Computed values

formula	symmetry	system	theory	bulk modulus [GPa]	observed
Cu3Pt5	Cmmm	-	GGA-PBEsol	242	-
Ca2F2Te	P-3m1	-	SevenNet-l3i5 (machine-learned potential)	47	-
Ga2MgO4	Pnma	-	SevenNet-0 (machine-learned potential)	169	Ga2MgO4 (spinel, Fd-3m): bulk modulus 192 GPa (single crystal, 298 K, calculated from measured stiffnesses)
LaPRh	P6_3/mmc	-	PET-OMAD-S (machine-learned potential)	115	-
BaPdSr3	I4mm	-	r²SCAN	15	-
GeO4Ti	I-4	-	GGA-PBEsol	10	-
MnFe5In4	P4/mmm	-	PET-OMat-S (machine-learned potential)	84	-
C3Ta2Ti2W2	C2/m	-	MACE-MPA-0 (machine-learned potential)	257	-
RhCo3C	Pm-3m	on the lattice of RhCo3N	GGA-PBEsol	207	-
Ca3O7Re2	I4/mmm	-	GGA-PBEsol	188	-
PdSb3Sr	I4mm	-	PET-OMat-S (machine-learned potential)	59	-
C3In3Sc	P6_3/mmc	-	r²SCAN	125	-
TiPSe	Immm	-	PET-OMat-S (machine-learned potential)	101	-
MgZrCo2	Fm-3m	-	r²SCAN	144	-
Ag3F3O3Te	R3	-	GGA-PBEsol	48	-
RbKZnSe	F-43m	-	GGA-PBEsol	17	-